DFT results

* LuScTa2O8 (Cm), uniaxially strained by -3% along [100], zero transverse strain: PW91 energy relative to the unstrained structure 10.12 meV per atom, axial stress under uniaxial loading (tensile positive) -7.556 GPa
* WMo (Ama2), +1.2% uniaxial deformation along [010]: r2SCAN meta-GGA energy relative to the unstrained structure 1.879 meV per atom, axial stress under uniaxial loading (tensile positive) 3.208 GPa
* Pt3Zn3Sn2 (Pm), +2.4% shear deformation between [010] and [100]: PET-OMat-S (machine-learned potential) energy relative to the unstrained structure 1.559 meV per atom, shear component of the stress tensor 1.138 GPa
* C40 chromium disilicide, -1.5% biaxial strain parallel to (0001): DFT-LDA energy relative to the unstrained structure 7.683 meV per atom, mean biaxial stress (tension positive) -7.539 GPa
* niobium monoarsenide (I4_1md), +2% biaxial strain parallel to (001): WC energy relative to the unstrained structure 13.26 meV per atom, mean biaxial stress (tension positive) 5.878 GPa
* Hf3Ta3BC5 (Cm), +1.6% equibiaxial strain in (001), other strain components zero: PET-OMat-S (machine-learned potential) energy relative to the unstrained structure 11.78 meV per atom, mean biaxial stress (tension positive) 9.549 GPa
* CdHgZnTe3 (P3m1), -1.2% biaxial strain in the (0001) plane: Stillinger-Weber (force field) energy relative to the unstrained structure 2.466 meV per atom, mean biaxial stress (tension positive) -1.045 GPa
* GeBi2Te4, 2D form, biaxially strained in plane by +1.5%: PET-OMAD-S (machine-learned potential) energy relative to the unstrained structure 2.295 meV per atom, average in-plane stress σ_2D (+ tensile, − compressive) 1.040 N/m
* ScGaN2 (P3m1), +3% biaxial strain parallel to (11-20): DFT (PBE) energy relative to the unstrained structure 17.59 meV per atom, mean biaxial stress (tension positive) 7.230 GPa
* NbWTe4, sheet, +1% biaxial strain in its plane: PET-OMat-S (machine-learned potential) energy relative to the unstrained structure 1.687 meV per atom, average in-plane stress σ_2D (+ tensile, − compressive) 0.707 N/m
* antifluorite dilithium oxide, +0.8% biaxial strain parallel to (111): DFT (PBE) energy relative to the unstrained structure 0.563 meV per atom, mean biaxial stress (tension positive) 1.337 GPa
* Lu2Ni3Si5 (Ibam), -1% uniaxial deformation along [010]: PET-OMat-S (machine-learned potential) energy relative to the unstrained structure 0.668 meV per atom, axial stress under uniaxial loading (tensile positive) -1.426 GPa